We ran r2SCAN+rVV10 on triclinic BiCu3SnS4 [P1, No. 1] and found that its density ρ is 5.73 g/cm3, its decomposition energy (negative if stable) is 30 meV/atom, its energy of cohesion is 3.77 eV atom⁻¹ and its DOS(EF) is 0.43 per eV per atom.